## Mg2NiAg (Fm-3m)
PBEsol results
K_0: 84 GPa